Simulation summary

With r²SCAN, we obtain for orthorhombic V2RuIr5 [Amm2, orthorhombic] a σ_abs/V for a small spherical nanoparticle in water at λ = 400–700 nm of 5.1 μm²/μm³ and a σ_abs/V for a small spherical nanoparticle in water at λ = 700–1350 nm of 2.4 μm²/μm³.

Calculations on tetragonal Y2ZrGaN [P4/mmm, tetragonal] with r²SCAN yield a σ_abs/V for a small spherical nanoparticle in water at λ = 400–700 nm of 14 μm²/μm³ and a σ_abs/V for a small spherical nanoparticle in water at λ = 700–1350 nm of 3.9 μm²/μm³.

With r²SCAN, we obtain for tetragonal MgRh2Si [P4/mmm, tetragonal] a σ_abs/V for a small spherical nanoparticle in water at λ = 400–700 nm of 18 μm²/μm³ and a σ_abs/V for a small spherical nanoparticle in water at λ = 700–1350 nm of 5.9 μm²/μm³.

Calculations on BaCaB12 [Fm-3m] with r²SCAN yield a σ_abs/V for a small spherical nanoparticle in water at λ = 400–700 nm of 4.2 μm²/μm³ and a σ_abs/V for a small spherical nanoparticle in water at λ = 700–1350 nm of 0.05 μm²/μm³.

Calculations on tetragonal Sr2PdPt4Ga3 [P-4m2, tetragonal] with r²SCAN yield a σ_abs/V for a small spherical nanoparticle in water at λ = 400–700 nm of 21 μm²/μm³ and a σ_abs/V for a small spherical nanoparticle in water at λ = 700–1350 nm of 5.4 μm²/μm³.

With r²SCAN, we obtain for tetragonal Ni9RuGa2 [P4/mmm, tetragonal] a σ_abs/V for a small spherical nanoparticle in water at λ = 400–700 nm of 14 μm²/μm³ and a σ_abs/V for a small spherical nanoparticle in water at λ = 700–1350 nm of 3.0 μm²/μm³.

With r²SCAN, we obtain for cubic HfCo4Au [F-43m, cubic] a σ_abs/V for a small spherical nanoparticle in water at λ = 400–700 nm of 15 μm²/μm³ and a σ_abs/V for a small spherical nanoparticle in water at λ = 700–1350 nm of 4.4 μm²/μm³.

With r²SCAN, we obtain for La3Pd2Ge7 [P2/m] a σ_abs/V for a small spherical nanoparticle in water at λ = 400–700 nm of 15 μm²/μm³ and a σ_abs/V for a small spherical nanoparticle in water at λ = 700–1350 nm of 4.3 μm²/μm³.

With r²SCAN, we obtain for hexagonal Zr3NiIr2Ga3 [P-62m, hexagonal] a σ_abs/V for a small spherical nanoparticle in water at λ = 400–700 nm of 10 μm²/μm³ and a σ_abs/V for a small spherical nanoparticle in water at λ = 700–1350 nm of 3.6 μm²/μm³.

With r²SCAN, we obtain for cubic NiPdCuSn [F-43m, cubic] a σ_abs/V for a small spherical nanoparticle in water at λ = 400–700 nm of 27 μm²/μm³ and a σ_abs/V for a small spherical nanoparticle in water at λ = 700–1350 nm of 7.1 μm²/μm³.

Calculations on tetragonal NdRh2B2C [I4/mmm, tetragonal] with r²SCAN yield a σ_abs/V for a small spherical nanoparticle in water at λ = 400–700 nm of 15 μm²/μm³ and a σ_abs/V for a small spherical nanoparticle in water at λ = 700–1350 nm of 6.9 μm²/μm³.

Calculations on cubic ScZrFeIr [F-43m, cubic] with r²SCAN yield a σ_abs/V for a small spherical nanoparticle in water at λ = 400–700 nm of 12 μm²/μm³ and a σ_abs/V for a small spherical nanoparticle in water at λ = 700–1350 nm of 5.3 μm²/μm³.

With r²SCAN, we obtain for trigonal LaScNi2P2 [P-3m1, trigonal] a σ_abs/V for a small spherical nanoparticle in water at λ = 400–700 nm of 16 μm²/μm³ and a σ_abs/V for a small spherical nanoparticle in water at λ = 700–1350 nm of 6.3 μm²/μm³.

With r²SCAN, we obtain for cubic Ba2AlNpS6 [Fm-3m, cubic] a σ_abs/V for a small spherical nanoparticle in water at λ = 400–700 nm of 11 μm²/μm³ and a σ_abs/V for a small spherical nanoparticle in water at λ = 700–1350 nm of 5.6 μm²/μm³.

With r²SCAN, we obtain for cubic ScMgPdAu [F-43m, cubic] a σ_abs/V for a small spherical nanoparticle in water at λ = 400–700 nm of 34 μm²/μm³ and a σ_abs/V for a small spherical nanoparticle in water at λ = 700–1350 nm of 2.5 μm²/μm³.

With r²SCAN, we obtain for tetragonal HfTi8 [I4/mmm, tetragonal] a σ_abs/V for a small spherical nanoparticle in water at λ = 400–700 nm of 14 μm²/μm³ and a σ_abs/V for a small spherical nanoparticle in water at λ = 700–1350 nm of 5.2 μm²/μm³.

Calculations on trigonal NbV3C2As2 [P3m1, trigonal] with r²SCAN yield a σ_abs/V for a small spherical nanoparticle in water at λ = 400–700 nm of 14 μm²/μm³ and a σ_abs/V for a small spherical nanoparticle in water at λ = 700–1350 nm of 4.5 μm²/μm³.

Calculations on monoclinic LaAu3Ga2 [C2/m, monoclinic] with r²SCAN yield a σ_abs/V for a small spherical nanoparticle in water at λ = 400–700 nm of 23 μm²/μm³ and a σ_abs/V for a small spherical nanoparticle in water at λ = 700–1350 nm of 4.9 μm²/μm³.

Calculations on tetragonal Gd2RuOsP2O2 [P-4m2, tetragonal] with r²SCAN yield a σ_abs/V for a small spherical nanoparticle in water at λ = 400–700 nm of 13 μm²/μm³ and a σ_abs/V for a small spherical nanoparticle in water at λ = 700–1350 nm of 4.0 μm²/μm³.

With r²SCAN, we obtain for tetragonal V2CrPd [P4/mmm, tetragonal] a σ_abs/V for a small spherical nanoparticle in water at λ = 400–700 nm of 11 μm²/μm³ and a σ_abs/V for a small spherical nanoparticle in water at λ = 700–1350 nm of 4.7 μm²/μm³.

Calculations on tetragonal Ti4PdAu [P4/mmm, tetragonal] with r²SCAN yield a σ_abs/V for a small spherical nanoparticle in water at λ = 400–700 nm of 15 μm²/μm³ and a σ_abs/V for a small spherical nanoparticle in water at λ = 700–1350 nm of 4.0 μm²/μm³.

With r²SCAN, we obtain for tetragonal ordered Mg0.8Zn0.2In [P4/mmm, tetragonal] a σ_abs/V for a small spherical nanoparticle in water at λ = 400–700 nm of 4.8 μm²/μm³ and a σ_abs/V for a small spherical nanoparticle in water at λ = 700–1350 nm of 2.0 μm²/μm³.

With r²SCAN, we obtain for hexagonal La3NiSn [P63/mmc, hexagonal] a σ_abs/V for a small spherical nanoparticle in water at λ = 400–700 nm of 16 μm²/μm³ and a σ_abs/V for a small spherical nanoparticle in water at λ = 700–1350 nm of 5.5 μm²/μm³.

Calculations on trigonal Zr3CNS [P-3m1, trigonal] with r²SCAN yield a σ_abs/V for a small spherical nanoparticle in water at λ = 400–700 nm of 28 μm²/μm³ and a σ_abs/V for a small spherical nanoparticle in water at λ = 700–1350 nm of 4.3 μm²/μm³.

Calculations on orthorhombic La2Al [Pnma, orthorhombic] with r²SCAN yield a σ_abs/V for a small spherical nanoparticle in water at λ = 400–700 nm of 14 μm²/μm³ and a σ_abs/V for a small spherical nanoparticle in water at λ = 700–1350 nm of 4.0 μm²/μm³.

With r²SCAN, we obtain for tetragonal Ba5AgGa2 [I4/mcm, tetragonal] a σ_abs/V for a small spherical nanoparticle in water at λ = 400–700 nm of 36 μm²/μm³ and a σ_abs/V for a small spherical nanoparticle in water at λ = 700–1350 nm of 7.4 μm²/μm³.

With r²SCAN, we obtain for cubic ZrZn4 [Fm-3m, cubic] a σ_abs/V for a small spherical nanoparticle in water at λ = 400–700 nm of 13 μm²/μm³ and a σ_abs/V for a small spherical nanoparticle in water at λ = 700–1350 nm of 5.0 μm²/μm³.

With r²SCAN, we obtain for tetragonal TaMn2Ni9 [P4/mmm, tetragonal] a σ_abs/V for a small spherical nanoparticle in water at λ = 400–700 nm of 9.9 μm²/μm³ and a σ_abs/V for a small spherical nanoparticle in water at λ = 700–1350 nm of 3.9 μm²/μm³.

With r2SCAN+rVV10, we obtain for rhombohedral Pd2Te3 [R-3m, rhombohedral] a σ_abs/V for a small spherical nanoparticle in water at λ = 400–700 nm of 16 μm²/μm³ and a σ_abs/V for a small spherical nanoparticle in water at λ = 700–1350 nm of 2.3 μm²/μm³.

Calculations on ScP [P63/mmc] with r²SCAN yield a σ_abs/V for a small spherical nanoparticle in water at λ = 400–700 nm of 12 μm²/μm³ and a σ_abs/V for a small spherical nanoparticle in water at λ = 700–1350 nm of 4.0 μm²/μm³.

With r²SCAN, we obtain for cubic Sc4Rh7Sb6 [Im-3m, cubic] a σ_abs/V for a small spherical nanoparticle in water at λ = 400–700 nm of 13 μm²/μm³ and a σ_abs/V for a small spherical nanoparticle in water at λ = 700–1350 nm of 4.1 μm²/μm³.

With r²SCAN, we obtain for YNi2Pt3 [P6/mmm] a σ_abs/V for a small spherical nanoparticle in water at λ = 400–700 nm of 15 μm²/μm³ and a σ_abs/V for a small spherical nanoparticle in water at λ = 700–1350 nm of 3.6 μm²/μm³.